We ran GGA-PBEsol on a Cd-for-Mn substitution (CdMn) in tetragonal CuMnTe$_2$ [P-4m2] (10% Cd-doped) and found that its near-Fermi-level density of states (DOS, window half-width ≈ 0.4 eV) is 0.422 states/eV per atom, its DOS spin polarization near E$_F$ is 69.05 %, its total magnetization of the cell is 35 Bohr magnetons and its maximum atom-resolved spin moment is 3.911 Bohr magnetons. When a neutral Sb vacancy defect (VSb) in rhombohedral AuBi$_2$Sb [R-3m] (28-atom supercell) is calculated with GGA-PBEsol, the near-Fermi-level density of states (DOS, window half-width ≈ 0.4 eV) is 0.477 states/eV per atom.